Within transition-state theory on r²SCAN+rVV10, the reaction O-H* + InEt3 → O-InEt2* + C2H6 (first ligand exchange) on amorphous InGaZnO4 with 6.9 OH per nm² (1.16 nm² cell) (remark: this method missed its lab check on barriers; one patch of a glass that a learned potential made) is found to have a common logarithm of the rate coefficient in s⁻¹ for reaction from the adsorbed state at T = 100 °C of 8.6, a common logarithm of the rate coefficient in s⁻¹ for reaction from the adsorbed state at T = 200 °C of 9.4, a common logarithm of the rate coefficient in s⁻¹ for reaction from the adsorbed state at T = 300 °C of 9.9 and a common logarithm of the rate coefficient in s⁻¹ for reaction from the adsorbed state at T = 400 °C of 10.3. Within PBEsol on HSE06 geometries, a H_i-La_Zr pair in ZrSiO4 (zirconium silicate) (I4_1/amd) (q = +1, S = 1/2, approximately C1 symmetry) (remark: this charge is never the stable one) is found to have a N↑ − N↓ summed over all H atoms of 0.00 electrons, a N↑ − N↓ summed over all La atoms of 0.01 electrons, a N↑ − N↓ summed over all O atoms of 1.02 electrons, a N↑ − N↓ summed over all Si atoms of -0.01 electrons and a N↑ − N↓ summed over all Zr atoms of -0.02 electrons. Within RPBE//r²SCAN+rVV10, the etch step (*NH)3SiF + HF(g) + NH3(g) → (*NH)2SiF2 + *NH2 + NH3(g) (HF breaking the Si-N back bond, with NH3 as the proton's relay; NH in place of three of the site's O neighbours) on hydroxylated (101) surface of α-cristobalite SiO2 with 4.9 single silanol groups nm⁻² (simulation cell with a 1.63 nm² cross-section parallel to the surface) (remark: not checked against measurements) is found to have a reaction energy from the separated reactants to the separated products of 0.11 eV, a most favorable ΔEr among the sites examined, with reactants and products both at infinite separation of -0.31 eV, an energy of the adsorbed products relative to the separated reactants, before desorption of -0.24 eV and an E_des of the gaseous product of 0.35 eV. Within GGA-PBEsol, the band of the symmetric N-H stretch of weakly hydrogen-bonded NH2 bonded to Hf and Si (one mode per cell) at the reacting site before the step N-H* + N-HfCl3* → (N)2HfCl2* + HCl (earlier: HfCl4 binds at N-H and loses Cl as HCl) on β-Si3N4(0001) with surface densities of 6.0 nm⁻² for NH2 and 6.0 nm⁻² for NH (cell covering 1.5 square nanometres) (remark: not checked against measurements) is found to have an absolute IR intensity A per cell (E-field perpendicular to the surface) of 1.1 km/mol. Mn replacing Si at the CoSi2(111)/w-AlN(000-1) coincidence interface (Si-terminated CoSi2, N-terminated AlN) (most stable site, solute coverage 1 atom per 1.10 nm², 9:13 coincidence cell, 13.9° rotation, AlN strained 0.7% and 0.7%) was studied in r²SCAN (remark: an idealized interface, with no sites tried inside the AlN), where its Mn solute Voronoi volume equals 12.7 Å³. Within PBEsol on r²SCAN+rVV10 geometries, a shorted FeCAP made of (001)-oriented Pca21 Hf0.5Zr0.5O2 and (111)-oriented, nitrogen-terminated TiN electrodes (ordered-alloy film of 8 cation layers, rocksalt TiN strained to the film lattice, monodomain with sharp interfaces, P relative to cubic fluorite, 1/2 O added per outermost cation at the top interface, P directed away from the top electrode) (remark: not checked against measurements; an electrode reconstructed; an electrode reconstructed in the reference capacitor; includes any change in the interface's reconstruction) is found to have an energy relative to the stoichiometric interface (O2 reference at 0 K, uncorrected) of -3.22 eV per O added. The P_Al defect in ordered Ga0.5Al0.5Sb (P-4m2) (alloy with an ordered atomic arrangement) was studied in DD-RSH-CAM (remark: spin-orbit coupling matters here, and is left out), where its (2+/+) charge transition level above the VBM equals 0.32 eV, its (2+/+) charge transition level below the CBM equals 0.84 eV, its (+/0) charge transition level above the VBM equals 0.67 eV and its (+/0) charge transition level below the CBM equals 0.49 eV. Within r²SCAN, a Ga atom (bonded to 4 O; to 5 O without the defect; 2.46 Å from the defect) at interstitial H (charge -1; as H on metal; nearest metals Ga at 1.5 Å, Ga at 2.5 Å, Ga at 2.8 Å, Ga at 3.0 Å and Ga at 3.2 Å) in Ga2O3 in the amorphous state (remark: not checked against measurements; a learned potential made the glass; usually not the lowest form at this charge; includes a lasting rearrangement of the glass; without the cell's charged background, about 0.2 eV higher per unit of positive charge; with the core hole its sign may differ) is found to have an initial-state Ga 1s binding energy relative to the average for gallium in the defect-free film of 0.50 eV and an initial-state ΔBE(Ga 1s) vs. the same atom without the defect of 0.26 eV. the gas-phase dissociative electron attachment e⁻ + Te(tBu)Cl → Te(tBu) + Cl⁻ was studied in ωB97M-V//ωB97X-D3(BJ) (remark: not checked against measurements), where its 0 K thermochemical threshold energy equals -0.86 eV. Within HISS, Mg on Hf's site near the interface of monoclinic HfO2(001) on amorphous SiO2 (1.2 Å into the monoclinic HfO2 from interface 2, at a site bonded to 7 O) (remark: one site in one model; involves a charge at which the stack's own anions bond to each other; the same calculation in HSE06 missed its lab check) is found to have a U_eff (q = +1) of -0.28 eV, a U_eff (q = 0) of 0.48 eV and a U_eff (q = -1) of 0.08 eV. An O atom (in C2H5OZn; bonded to C and Zn) of the adsorbed product of the step O-ZnEt* + N2O → O-Zn(OEt)* + N2 (earlier: ZnEt2 binds at O-H and loses Et as C2H6) on hydroxylated wurtzite ZnO(0001), with 5.6 bridging OH per nm² (coverage 0.92 per nm²) was studied in PBEsol ΔSCF on r²SCAN+rVV10 geometries (remark: its lab check passed, but had no case like this; the slab has an unscreened polarization field; the slab's own field lowers the top's lines by roughly 0.2 eV against the substrate's; the product may have lower forms), where its O 1s core ionization energy (relative to the vacuum level of the surface with no adsorbate, calibrated using one experimental peak) equals 533.86 eV and its XPS chemical shift of O 1s from the substrate component equals 0.33 eV. Within r²SCAN, a Ga atom (bonded to 4 O; to 5 O without the defect; 2.36 Å from the defect) at an O vacancy holding two H (charge +2; as one H on metal and a hydroxyl; the missing O was bonded to 3 In and 1 Ga; nearest metals In at 2.1 Å, In at 2.2 Å, Ga at 2.4 Å, In at 2.4 Å and Ga at 3.7 Å) in non-crystalline In–Ga–Zn oxide with [In]:[Ga]:[Zn] = 3:2:1 (remark: such values missed their lab check; a learned potential made the glass) is found to have a ⁷¹Ga QCC (C_Q) of 17.5 MHz and an EFG tensor asymmetry of 0.64. Within r²SCAN, a H_i-V_Ge pair in α-quartz germanium dioxide (P3_121) (charge -1, C1 symmetry, atom: the defect's H, with 1 O as neighbours) is found to have an Einstein frequency along the stiffest axis (all other atoms fixed) of 2720 cm-1, a single-atom vibrational frequency along the axis of intermediate stiffness with all other atoms frozen of 1186 cm-1 and a lowest vibrational wavenumber from the single-atom partial Hessian (all other atoms frozen) of 875 cm-1. Within ωB97M-V/SMD//B3LYP-D4, the transition state in the aqueous oxidation of the Ge-H bond of Ge(SiH3)2(OH)-H (a cluster model of SiGe) by HO2⁻ (3 further explicit waters, etchant at 1 mol/L, one-step oxidation; at this point: Ge-O forms, H-O forms, Ge-H breaks, O-O breaks and H transfer) (remark: probably too high, as this functional overestimates saddles with a long O-O bond) is found to have a Ge-H WBO (bond to leaving group) of 0.53, an IAO atomic charge at the Ge centre of 0.65 e, an IAO charge on the leaving H of -0.12 e and a Wiberg bond index (WBI) for the incipient Ge–O bond of 0.56. the reaction of ScBr2I with HI to form ScBrI2 and HBr in the gas phase was studied in collision-limit rate theory on r²SCAN-D4//ωB97X-D3(BJ) (remark: the same calculation in ωB97M-V missed its lab check on rates; no saddle was found, and the real rate may be far lower), where its upper limit to log₁₀ k at 100 °C (high-pressure limit, k in cm³ molecule⁻¹ s⁻¹) equals -11.3, its upper limit to log₁₀ k at 200 °C (high-pressure limit, k in cm³ molecule⁻¹ s⁻¹) equals -10.9, its upper limit to log₁₀ k at 300 °C (high-pressure limit, k in cm³ molecule⁻¹ s⁻¹) equals -10.7 and its upper limit to log₁₀ k at 400 °C (high-pressure limit, k in cm³ molecule⁻¹ s⁻¹) equals -10.5. Within ωB97M-V/SMD//B3LYP-D4 with no outer waters, the aqueous [La(C2H3O2)2(H2O)5]⁺ ion (distorted capped square antiprismatic, singlet, ligand bound by 4 carboxyl O; ligand, in any protonation state: acetate) is found to have a minimum WBI of the La–O bonds to the ligand's carboxyl donor atoms of 0.25, a highest La–O(carboxyl) Wiberg bond order of 0.26, a La–Ow Wiberg bond index (min) of 0.24 and a WBI_max(La–OH₂) of 0.25. The band of the umbrella of CH3 bonded to Si (one mode per cell) at the reacting site after the step SiH3CH3(g) → SiH2CH3* + H* (at the two atoms of one dimer (bare Si and bare Si)) on (2×1) reconstruction of clean Si(001) (cell covering 2.4 square nanometres) was studied in GGA-PBEsol (remark: not checked against measurements; the product may have lower forms), where its absolute IR intensity A per cell (E-field perpendicular to the surface) equals 1.8 km/mol. Ru(CO)4·py(g) → Ru(CO)4(g) + py(g) (py: pyridine) was studied in r²SCAN-D4//ωB97X-D3(BJ) (remark: not checked against measurements), where its bond dissociation energy at 0 K equals 1.14 eV. gaseous AsH(OMe) (name: hydrido(methoxo)arsenic) was studied in binary-encounter-Bethe (BEB) theory on G0W0 levels//ωB97X-D3(BJ) (remark: not checked against measurements), where its rate coefficient for ionization by electron impact (Maxwell–Boltzmann distribution, k_BT_e = 2 eV) equals 3.6e-16 m³/s, its rate coefficient for ionization by electron impact (Maxwell–Boltzmann distribution, k_BT_e = 3 eV) equals 2.5e-15 m³/s, its rate coefficient for ionization by electron impact (Maxwell–Boltzmann distribution, k_BT_e = 5 eV) equals 1.4e-14 m³/s and its rate coefficient for ionization by electron impact (Maxwell–Boltzmann distribution, k_BT_e = 10 eV) equals 6.8e-14 m³/s. Within HISS, Ag on Si's site in zinc-blende SiGe (F-43m) (an ordered alloy, net spin 2 μB at charge +1 and 1 μB at charge 0) (remark: the spin is unsure; from an extrapolated curve; such barriers missed their lab check, and real ones can be far lower) is found to have a classical hole-capture energy barrier from the crossing of the configuration-coordinate curves, initial charge 0 of 0.12 eV. monoclinic (P21/c) Hf0.5Zr0.5O2 with Pr on 18.8% of the cation sites and compensating vacancies on 4.69% of the O sites (stress-free, one quasi-random Hf13Zr13Pr6O61 cell) was studied in r²SCAN+rVV10, where its Born effective charge Z* of Pr (average) equals 4.13 e, its Born effective charge Z* of Hf (average) equals 5.10 e, its Born effective charge Z* of Zr (average) equals 5.14 e and its Born effective charge Z* of O (average) equals -2.59 e. An H atom (of a hydroxyl; nearest O at 0.982 and 1.97 Å; its O has Ga at 1.99 Å (which has 6 O), In at 2.21 Å (5 O), In at 2.51 Å (6 O)) at interstitial H (charge +1; as a hydroxyl; nearest metals Ga at 2.4 Å, In at 2.6 Å, In at 2.7 Å, Zn at 2.8 Å and In at 3.0 Å) in non-crystalline In–Ga–Zn oxide with [In]:[Ga]:[Zn] = 3:1:1 was studied in HSE06 on r²SCAN geometries (remark: such values missed their lab check, which had only other elements; a learned potential made the glass), where its ²H NMR quadrupolar coupling parameter C_Q equals 0.243 MHz and its EFG tensor asymmetry equals 0.10. A C atom (in C6H18N3Sn; bonded to 3 H and N; one of 6 alike) of reacted Sn(NMe2)4 (split into C6H18N3Sn (on Ni and Si) and C2H6N (on Si)) on bare NiSi(010), in the setting Pnma, whose b is the shortest axis (coverage 0.44 per nm²) was studied in r²SCAN on r²SCAN+rVV10 geometries (remark: the thin slab distorts; the surface is metastable, as it has a lower form; other products may be lower), where its net Bader charge of the carbon atom in the ground state equals 0.25 e, its q_Bader(C) with the core hole (hole charge included) equals -0.84 e, its number of electrons gained by the adsorbate on core-hole formation from Bader analysis, which overestimates the charge transfer equals 0.45 and its range (max − min) of C 1s shifts over like atoms in the initial-state approximation equals 0.56 eV. Sn5Cu6 (C2/c) (η′-phase structure, axes b < c < a, β = 98°, in shear on (100) along [010], other stresses relaxed) was studied in r²SCAN, where its interatomic distance of the most elongated Cu-Sn neighbor pair at 17.5% applied shear strain equals 3.155 Å, its interatomic distance of the most elongated Cu-Sn neighbor pair at 19% applied shear strain equals 3.239 Å, its interatomic distance of the most elongated Cu-Sn neighbor pair at 21% applied shear strain equals 3.333 Å and its interatomic distance of the most elongated Cu-Sn neighbor pair at 24.5% applied shear strain equals 3.465 Å.